DFT results

PET-MAD-S 1.6 (machine-learned potential) gives Nb$_4$Au (100) [C2/m] (20.2 Å film) a surface energy per unit area of 3.3 J/m^2.

GGA-PBEsol predicts that 2H delafossite YCuO$_2$ (11$\bar{2}$0) (3.5 Å film) has a surface energy per unit area of 0.9 J/m^2.

r²SCAN predicts that K$_2$MnHgCl$_6$ (110) [P$\bar{1}$] (10.8 Å film) (remark: not the ground state) has a surface energy per unit area of 0.1 J/m^2.

PET-OMat-S (machine-learned potential) gives Sc$_4$Au$_2$AgGa (11$\bar{2}$0) [R$\bar{3}$m] (7.1 Å film) a surface energy per unit area of 1.1 J/m^2.

PET-OMAD-S (machine-learned potential) predicts that the (100) surface of Ta3Mo [I4/mmm] (4.6 Å film) has a surface energy per unit area of 2.6 J/m^2.

GGA-PBEsol predicts that AgIn$_2$AsSe$_2$ (100) [I$\bar{4}$m2] (8.5 Å film) has a surface energy per unit area of 0.4 J/m^2.

r²SCAN gives CaZnP (001) [C2/m] (6.3 Å film) a surface energy per unit area of 0.6 J/m^2.

r²SCAN gives BaRhB (100) [P4/nmm] (9.7 Å film) a surface energy per unit area of 1.0 J/m^2.